Computed values

Task: estimate the SevenNet-l3i5 (machine-learned potential) result for SrBaZr2O6 [P4/mmm].
Answer: formation energy per atom -3.2 eV/atom

Task: estimate the BEEF-vdW result for Al3Te2 [R-3m, No. 166].
Answer: formation energy per atom 0.0 eV/atom